Simulation summary

Calculations on Y2Ni4AuAs3 (yttrium nickel gold arsenide) in No. 115 with DFT-r2SCAN yield a Re(ε) at 633 nm of 1.2 and an absorptive part ε_2 of the complex permittivity for 633 nm light of 14.

With DFT-r2SCAN, we obtain for La2Cu4Al5 in Fmmm a Re(ε) at 633 nm of -0.75 and an absorptive part ε_2 of the complex permittivity for 633 nm light of 26.

With DFT-r2SCAN, we obtain for NiPd5Se8 (nickel palladium selenide) in No. 216 a Re(ε) at 633 nm of -9.0 and an absorptive part ε_2 of the complex permittivity for 633 nm light of 18.

With DFT-r2SCAN, we obtain for IrSn2 in Cmce a Re(ε) at 633 nm of 4.6 and an absorptive part ε_2 of the complex permittivity for 633 nm light of 13.

With DFT-r2SCAN, we obtain for Mg2RhAl4Ge2 in I4/mmm a Re(ε) at 633 nm of 22 and an absorptive part ε_2 of the complex permittivity for 633 nm light of 21.

Calculations on Sr3Ag2Au intermetallic in No. 65 with DFT-r2SCAN yield a Re(ε) at 633 nm of -0.50 and an absorptive part ε_2 of the complex permittivity for 633 nm light of 7.8.

Calculations on TiTaPdCu intermetallic in No. 99 with DFT-r2SCAN yield a Re(ε) at 633 nm of 5.1 and an absorptive part ε_2 of the complex permittivity for 633 nm light of 28.

Calculations on Ba4I4S in No. 12 with r2SCAN+rVV10 yield a Re(ε) at 633 nm of 1.0 and an absorptive part ε_2 of the complex permittivity for 633 nm light of 1.0.

With DFT-r2SCAN, we obtain for Ca3YIn4 intermetallic in No. 123 a Re(ε) at 633 nm of -4.9 and an absorptive part ε_2 of the complex permittivity for 633 nm light of 21.

With DFT-r2SCAN, we obtain for Y3PtAl5 in P-62m a Re(ε) at 633 nm of 4.0 and an absorptive part ε_2 of the complex permittivity for 633 nm light of 23.

Calculations on TaNb3Ga2B2 in P3m1 with DFT-r2SCAN yield a Re(ε) at 633 nm of 6.8 and an absorptive part ε_2 of the complex permittivity for 633 nm light of 18.

With DFT-r2SCAN, we obtain for Ta4InGeC2 in P-6m2 a Re(ε) at 633 nm of 3.1 and an absorptive part ε_2 of the complex permittivity for 633 nm light of 17.